[PET-OMat-S (machine-learned potential)] FeCo6Ni (Pm, #6): lowest zone-centre optic mode frequency (negative when imaginary) = 100.0 cm⁻¹
[Tersoff (force field)] wurtzite gallium(III) nitride, (0001)-plane biaxial strain: +0.75%: lowest zone-centre optic mode frequency (negative when imaginary) = 152.8 cm⁻¹
[PET-MAD-S 1.6 (machine-learned potential)] HgZnS2 (P3m1), +0.8% uniaxial strain along [0001]: lowest zone-centre optic mode frequency (negative when imaginary) = 38.20 cm⁻¹
[PET-OMat-S (machine-learned potential)] In2YAlN4 (Cm, #8): lowest zone-centre optic mode frequency (negative when imaginary) = 88.74 cm⁻¹